With LDA, we obtain for Cr3SnO8 (space group C2/m) (under biaxial strain of +2.25% in the (001) plane) a DOS near EF (about ±0.4 eV) of 0.338 states/eV per atom, a maximum local spin moment of 1.983 μ_B, a total energy per atom referenced to zero strain of 8.616 meV per atom and a direction-averaged in-plane stress σip (positive for tension) of 6.606 GPa.
With GGA-PBE, we obtain for In3Ga3N4As2 (space group P3m1) (under biaxial strain of -0.5% in the (10-10) plane) a c lattice constant of 18.07 angstrom, a crystallographic density Dx of 5.987 g/cc, a mean NN distance of 2.190 angstrom, a shortest As–neighbor distance in the first coordination shell of 2.362 angstrom, a longest As bond length in the first coordination shell of 2.511 angstrom and an εzz (z normal to the (10-10) plane) of 0.392 %.